## trigonal Cu2Al3 in #164, Sc on the Cu site, 1/18 substitution
HSE06 results
density of states within about 0.4 eV of the Fermi energy: 0.270 states/eV per atom

## rhombohedral Y8GaP3Se4 in #166, Cl on the Se site (site 2 of 2), 1/8 substitution
HSE12s results
density of states within about 0.4 eV of the Fermi energy: 0.276 states/eV per atom